Within SevenNet-l3i5 (machine-learned potential), CdGePAs (space group R3m) is found to have a bulk modulus K of 46 GPa.

Within GGA-PBEsol, the (0 0 1) facet of C49 Si2Ti (7.2-Å-thick slab) is found to have a work function Φ of 4.5 eV. Measurements on Si2Ti (Fddd) find a work function of 4 eV.